Compound & Symmetry & Case & Theory & Remark & Result \\
\hline
an O vacancy near the interface of Hf0.5Zr0.5O2/SiO2 on Si(001) & - & 4.6 Å into the amorphous Hf0.5Zr0.5O2 from interface 2, the first interface of SiO2 with Hf0.5Zr0.5O2, at a site bonded to 2 Hf + 1 Zr, Fermi level at the VBM of Si, against O2 molecules & r²SCAN & one site in one model; not converged with the cell's size; a lower structure may be missing; not checked against measurements & ΔE$_{f}$, charge state +2 4.32 eV \\
α-cristobalite SiO$_{2}$ (101) with silanol number α$_{OH}$ = 4.9 nm⁻² (single silanols) & - & surface O atom (bonded to Si, and to Sb of the adsorbate; 0.3 Å below the adsorbate-free surface's top heavy atom) beside the adsorbed product of the step O-Sb(OEt)2* + H2S → O-Sb(OEt)(SH)* + EtOH (earlier: Sb(OEt)3 binds at O-H and loses OEt as EtOH), coverage 0.61 × 10¹⁴ cm⁻² & r2SCAN on r2SCAN+rVV10 geometries & the product may have lower forms; less sure, as electrons probably drifted into a level that the hole pulls down & Bader atomic charge q(O) in the core-hole final state, hole charge counted -0.85 e \\
C on Si's site with added H near the interface of nitrided SiO2 on the polar faces of 4H-SiC & - & 0.7 Å into 4H-SiC from interface 1, Si face (0001) of 4H-SiC against nitrided SiO$_{2}$ & HISS & one site in one model; the passivant doesn't stay bonded at the defect; not checked against measurements & energy released on binding a free H atom, with the defect in charge state +1 both before and after 3.95 eV; energy released on binding a free H atom, with the defect in charge state 0 both before and after 3.00 eV; binding energy with respect to free atomic hydrogen (positive when bound) for E$_{F}$ at the valence band edge of 4H-SiC 3.95 eV; energy gain on capture of a neutral H atom from vacuum (Fermi level at the centre of the 4H-SiC gap, positive if exothermic) 3.00 eV \\
a free-standing (-111) film of 6 cation layers cut from monoclinic (P21/c) Hf0.5Zr0.5O2 & - & Hf and Zr in alternate planes, bare, doped with 2 Sm for Hf and 1 O vacancy per 44 Å² cell, dopants in the second cation layer & LDA on r2SCAN+rVV10 geometries & not checked against measurements; includes a move of the O vacancy to the surface & Sm substitution energy, bixbyite-structure Sm$_{2}$O$_{3}$ consumed and monoclinic HfO$_{2}$ produced 0.065 eV per Sm; doping-induced shift of the dopant-side vacuum level relative to the far-side vacuum level -0.24 eV \\
OsAl & #221 & Ti impurity, element-rich limits at μ$_{i}$ = μ$_{i}$(pure element) or where a vacancy formation energy reaches zero, other compounds neglected & r²SCAN & this method missed its lab check & equilibrium E$_{a}$ for Al-vacancy-assisted diffusion from the ground-state site, Os-rich 6.80 eV; equilibrium activation energy for diffusion by the Al vacancy mechanism, relative to its most stable site (Al-rich limit) 7.85 eV \\
aluminum nitride (AlN) & - & Si replacing N (Si$_{\mathrm{N}}$), orientation-averaged, defect charge +1, spin moment 2 μ$_{B}$, concentration 1·10²⁰ cm⁻³, neglecting scattering by free electrons and holes & r2SCAN + T-matrix and Boltzmann transport & this method missed its lab check on dopants that give free carriers; the defect's scattering is probably a little low; leaves out scattering by the defect's spin or reorientation & suppression of the phonon thermal conductivity at 300 K 73 %; added lattice thermal resistivity Δ(1/κ$_{L}$) at 300 K 8.0 m K/kW \\
α-molybdenum ditelluride & - & Ni interstitial defect (Ni$_{\mathrm{i}}$) & HSE06 & a lower state may be missing; this method missed its lab check on levels & FWHM at 300 K of the luminescence from electron capture by a centre of charge +1 0.20 eV \\
a-In-Ga-O (cation ratio In:Ga = 1:5) & - & Ga atom (with a share of the trapped electrons; neighbours O at 1.95, 2.04 and 2.15 Å; nearest metal Ga at 2.50 Å; 1.75 Å from the defect) at an O vacancy holding one H (charge -1; as H on metal; the missing O was bonded to 3 Ga; nearest metals Ga at 1.8 Å, Ga at 1.8 Å, Ga at 2.0 Å, Ga at 3.3 Å and Ga at 3.6 Å) & LAK ΔSCF on r2SCAN geometries & not checked against measurements; a learned potential made the glass; metals trap two of the electrons, and in HSE06 such forms are almost never as stable as charge +1; without the cell's charged background, about 0.2 eV higher per unit of positive charge & gallium 2p core-level binding energy minus its mean value in the film without defects -0.48 eV \\
water attack on the Si-O linkage in the Si(OSiH$_{3}$)$_{3}$-OH cluster (a model of SiO$_{2}$), assisted by NH$_{4}$⁺, in aqueous solution & - & 3 extra explicit H2O, [etchant] = 1 M, associative alternative to the lowest pathway found & ωB97M-V/SMD//B3LYP-D4 & this method missed its lab check & activation free energy at 25 °C (largest rise from the reactants or any earlier minimum) 98.8 kJ mol⁻¹ \\
a-In-Zn-O (cation ratio In:Zn = 5:1) & - & O atom (bonded to 3 In and 1 Zn; 3.60 Å from the defect) at interstitial H (charge -1; as a hydroxyl; nearest metals Zn at 2.2 Å, In at 2.4 Å, In at 2.5 Å, In at 2.7 Å and In at 3.1 Å) & r²SCAN & not checked against measurements; a learned potential made the glass; the structure isn't a minimum in HSE06; it may ionize in a larger cell; metals trap two of the electrons, and in HSE06 such forms are almost never as stable as charge +1; includes a lasting rearrangement of the glass; without the cell's charged background, about 0.2 eV higher per unit of positive charge; with the core hole its sign may differ & ΔE$_{B}$(O 1s, initial state) with respect to the pristine-film O average 0.26 eV; initial-state ΔBE(O 1s) vs. the same atom without the defect -0.04 eV \\
Mg$_{3}$CdTe$_{4}$ & #215 & N replacing Te (N$_{\mathrm{Te}}$), alloy with an ordered atomic arrangement & r2SCAN+rVV10 & - & N$_{unpaired}$ (q = 0) 1; N$_{unpaired}$ (q = -1) 0.0 \\
am-Ga$_{2}$O$_{3}$ & - & H atom (neighbours Ga at 1.54 Å (which has 3 O), Ga at 1.93 Å (4 O); nearest O at 2.38 and 2.50 Å) at an O vacancy with one H 2.9 Å away (charge 0; as H on metal; the missing O was bonded to 3 Ga; the metals nearest to the vacant site are Ga at 1.4 Å, Ga at 1.8 Å, Ga at 2.6 Å, Ga at 3.4 Å and Ga at 3.5 Å) & LAK on r2SCAN geometries & a learned potential made the glass; this form is never the stable one in HSE06 & site-projected s spin magnetisation (PAW sphere) 0.001 electrons \\